Computed values

PBE+D3(BJ) run on γ-gallium selenide, nanosheet, 2-layer finished: cleavage energy = 0.31 J/m²
PBEsol run on antifluorite magnesium silicide, neutral Si-on-Mg antisite defect, 24-atom simulation cell (remark: doubtful) finished: net spin moment of the cell = 0.000 μB
PBEsol run on TiTaRu4Al2(11-20) surface (space group No. 166), 8.6 Å thick film finished: surface energy = 2.76 J/m²
PBE run on TiWGa6 (space group No. 12) finished: density of states within about 0.2 eV of the Fermi level = 0.280 states/eV per atom